DFT results

Compound, Symmetry, System, Method, Remark, Result, experiment
GaInLi2O4, I-4, -, SCAN+rVV10, -, energy of formation -2.09 eV per atom, -
CoFeNi, I4mm, -, GGA-PBEsol, -, density of states within about 0.2 eV of the Fermi level 1.123 states/eV per atom; mean Fermi velocity 2.651 10⁵ m/s; spin polarisation near the Fermi level -65.75 %; shear modulus (Hill average) 81.52 GPa; Young's modulus (Hill average) 216.8 GPa; elastic constant C11 359.6 GPa, "CoFeNi (Fm-3m): shear modulus 60 GPa (polycrystal); CoFeNi (fcc, Fm-3m): Young's modulus 162.3 GPa (tensile test)"
OP2S2, Cmc21, -, rVV10, -, mean electron mass 0.41 electron masses, -
ordered Sc0.5In0.5N, P-4m2, -, GGA-PBEsol, -, hole mass (harmonic mean over directions) 1.098 m_e; shear modulus (Hill average) 44.05 GPa; Young's modulus (Hill average) 119.7 GPa; elastic constant C11 232.5 GPa; elastic constant C12 76.47 GPa, -
AlAs3Ga3P, Pmm2, "(001) plane strained biaxially by +3%, remaining dimensions unchanged", TASK, -, calculated band gap 1.59 eV, -
magnesium silicon arsenide, Pna21, -, r²SCAN, -, lowest optical phonon at the zone centre (negative if imaginary) 66.16 cm⁻¹, -
BiCa2NbO6, R-3, -, LDA, doubtful, mean electron mass 0.86 electron masses, -
Ba2GaNbO6, Fm-3m, -, LDA, -, calculated smallest direct gap 3.441 eV, -
Hf2SSe5Zr, P3m1, -1.5% uniaxial deformation along [11-20], r²SCAN+rVV10, -, lattice constant a 3.740 Å; lattice constant c 18.48 Å; density 6.549 g/cm³; mean distance to the nearest neighbour 2.639 Å; shortest distance from Se to its first shell of neighbours 2.658 Å; longest distance from Se to its first shell of neighbours 2.704 Å, -
Ba2Mg2Se3Te, Pm, -, r²SCAN, -, energy of formation -1.68 eV per atom, -
Zn2HfSnO6, R3, -, GGA-PBEsol, -, shear modulus (Hill average) 43.99 GPa; Young's modulus (Hill average) 121.3 GPa; highest zone-centre vibration of the computed cell 643.9 cm⁻¹; energy of mixing from ZnSnO3 and ZnHfO3 in the R-3 structure 22.01 meV/atom; Poisson's ratio (Hill average) 0.378; longitudinal speed of sound in a polycrystal 5.434 km/s, -
BCoNY, P4/nmm, -, vdW-DF-cx, -, density of states within about 0.2 eV of the Fermi level 0.269 states/eV per atom, -
AlGaPSb, Pmc21, -, LAK, -, energy of formation -0.39 eV per atom, -
Sn6STe5, P-3m1, at 3 GPa, r²SCAN, without LO-TO splitting, top optical phonon 194 cm⁻¹, -
BaSrPd2Ga2, P-3m1, -, r²SCAN, doubtful, Drude plasma energy (along c) 2.699 eV, -
HfSe6Te2Zr3, P3m1, biaxially strained by +0.75% in the (0001) plane, r²SCAN+D3(BJ), -, lowest optical phonon at the zone centre (negative if imaginary) 15.55 cm⁻¹, -
NbPt2, P6/mmm, at 12 GPa, HSE, without LO-TO splitting, top optical phonon 210 cm⁻¹, -
W6MoSn, Pm-3, on the lattice of Nb6MoSn, r²SCAN, -, electron-phonon coupling constant λ 0.753; electrons' mean free path at 300 K 2.995 nm, -
Cs2F6RbW, Fm-3m, -, PET-MAD-S 1.6 (machine-learned potential), -, volume 20.5 Å³ per atom, -
Fe2Hf3Ni, P4/mmm, -, HISS, -, volume 15.6 Å³ per atom, -
ScSi2Ti2, P4/mbm, -, r²SCAN+SOC, -, density of states within about 0.2 eV of the Fermi level 1.012 states/eV per atom, -
AlBiInSb, Pmm2, -, mBJ, doubtful: the gap is so narrow that the bands may be crossed or inverted, calculated band gap 0.10 eV, -
C4HfMoSi2, P3m1, biaxially strained by +2% in the (0001) plane, SOGGA11, -, "energy relative to the unstrained cell 11.63 meV/atom; mean in-plane stress, positive in tension 7.426 GPa", -
MgO6SiY2, I4/m, -, r²SCAN, -, volume 10.2 Å³ per atom, -